DFT results

- adsorbate-free Si(100) with buckled Si-Si dimers in a p(2×2) arrangement, Ta atom (in C8H24N4Ta; bonded to 4 N, and to Si of the surface) of reacted Ta(NMe2)5 (split into C6H18N3Ta (on Si) and 2 × C2H6N (on Si)), adsorption density 0.85 nm⁻²: HSE06 ΔSCF on r²SCAN+rVV10 geometries (remark: not checked against measurements; other products may be lower; less sure, as electrons probably drifted into a level that the hole pulls down; less sure for a transition metal in a compound) core-level Ta 4f7/2 binding-energy shift (relative to Ta bonded to 5 N in gaseous Ta(NMe2)5) 0.76 eV
- hydroxylated (-111) surface of monoclinic HfO2 (2.3 terminal OH/nm², 2.3 bridging OH/nm², 2.3 H2O/nm²), surface O atom (bonded to 3 Hf; 1.7 Å below the surface's top heavy atom; one of 6 alike): HSE06 ΔSCF on r²SCAN+rVV10 geometries (remark: its lab check passed, but had no case like this) oxygen 1s ionisation energy referred to the vacuum level and calibrated against one measured line 534.39 eV, oxygen 1s core-electron binding energy shift (ΔCEBE) from the same level in the substrate -0.34 eV
- Ru adatom on Mo(100): r²SCAN+rVV10 (remark: this method missed its lab check on metal adatoms; the slab's magnetism may be an artefact) energy change on adsorbing an isolated atom on the surface (negative if bound) -6.387 eV
- ZrBr2⁻ formation by gas-phase elimination of atomic O from ZrOBr2⁻: ωB97M-V//ωB97X-D3(BJ) (remark: not checked against measurements; a ground state's spin is unsure) 0 K dissociation energy 8.04 eV
- Ir(211) with adsorbed CHCCCHCHC: RPBE//rev-vdW-DF2 (remark: the same calculation in rev-vdW-DF2 missed its lab check) ΔE_f [CH4(g)/H2(g) reference] 7.71 eV
- HfF4 on TiN(111) covered by a full layer of O at the positions the next N atoms would take, adsorbed without dissociation, 1.08/nm²: r²SCAN+rVV10 (remark: partly dissociated, with a bond stretched by over 18%; an idealized termination; at best metastable, as a reacted form is lower in r2SCAN+rVV10; a bond of the surface opens) surface deformation energy 2.08 eV, adsorbate preparation energy 3.08 eV, interaction energy between the distorted adsorbate and distorted surface -6.28 eV, nonlocal correlation contribution to the adsorption energy (dispersion) -0.25 eV, change in zero-point vibrational energy on adsorption 0.03 eV, largest harmonic wavenumber of the adsorbed species 686 1/cm
- glassy InGaZnO4, O atom (neighbours Ga at 1.92 Å (which has 5 O), Zn at 1.92 Å (3 O), Zn at 1.97 Å (4 O); 3.32 Å from the defect) at an O vacancy (charge 0; the missing O was bonded to 1 In, 1 Ga and 2 Zn; nearest metals Ga at 1.8 Å, In at 2.3 Å, Zn at 2.5 Å, Zn at 2.5 Å and Zn at 3.2 Å), 1 eV broadening, energies calibrated against the measured ZnO peak: r²SCAN with a full core hole (remark: not checked against measurements; a learned potential made the glass) O K-edge absorption cross section at the 1st of 2 peaks 1.14 Mb, σ_abs at O K-edge peak 2 of 2 0.68 Mb
- the reaction CH3C(C)CH2* → CH2C(C)CH2* + H* on Al-terminated Al3Ta(110): harmonic transition-state theory on r²SCAN+rVV10//rev-vdW-DF2 (remark: the same calculation in rev-vdW-DF2 missed its lab check on barriers) base-10 logarithm of the forward reaction rate constant in s⁻¹ at 200 °C -1.3, base-10 logarithm of the forward reaction rate constant in s⁻¹ at 300 °C 1.2, base-10 logarithm of the forward reaction rate constant in s⁻¹ at 400 °C 3.0, log10 of the backward rate constant in site⁻¹ s⁻¹ at 300 °C and unit coverages 5.1
- isolated Ca⁰–Br⁰ atom pair, ΔE = E_pair − ΣE_atom, lowest electronic state identified: scalar-relativistic ωB97M-V (remark: not checked against measurements) pair interaction energy at an interatomic distance of 0.25 Å 7677.4 eV, pair interaction energy at an interatomic distance of 0.3 Å 5004.8 eV, pair interaction energy at an interatomic distance of 0.35 Å 3458.9 eV, pair interaction energy at an interatomic distance of 0.4 Å 2486.4 eV, pair interaction energy at an interatomic distance of 0.45 Å 1766.1 eV, pair interaction energy at an interatomic distance of 0.5 Å 1273.8 eV
- bare Ru(0001), RuO4 adsorbed on a full inhibitor layer of acetic acid (bound by AcOH → C2H3O2* + ½ H2; 7.6 per nm²), 1.57 nm² cell: transition-state theory on optB88-vdW//r²SCAN+rVV10 (remark: not checked against measurements; each molecule is taken to wait as the bound ion; the adsorbed precursor is ionized, so this holds only at about one per cell; with estimated vibrations) Arrhenius E_des for intact molecular desorption at 250 °C 1.06 eV, log10 k_des (k_des in s⁻¹) for desorption of the intact molecule at 150 °C 2.8, log10 k_des (k_des in s⁻¹) for desorption of the intact molecule at 250 °C 5.2, log10 k_des (k_des in s⁻¹) for desorption of the intact molecule at 350 °C 6.8
- F at the Al Σ3 (112)[1-10] symmetric tilt GB (fcc), 1 solute atom per 0.78 nm²: r²SCAN (remark: only its sign was checked against measurements) ΔW_sep per solute atom (Rice-Wang), as-cleaved solute site, negative for embrittlement -0.71 eV, change in work of separation per unit area (solute left in its as-cleaved position) -0.15 J/m²
- amorphous In-Ga-Zn oxide (In:Ga:Zn = 3:1:2), In atom (bonded to 4 O and 1 H; to 5 O without the defect; 2.17 Å from the defect) at an O vacancy holding two H (charge +2; as one H on metal and a hydroxyl; the missing O was bonded to 2 In and 1 Ga; nearest metals Ga at 1.8 Å, In at 2.2 Å, In at 2.4 Å, Ga at 3.4 Å and Zn at 3.5 Å): r²SCAN (remark: such values missed their lab check, which had only other elements; a learned potential made the glass) indium-115 quadrupolar coupling C_Q 133 MHz, asymmetry η_Q of the quadrupole coupling tensor 0.89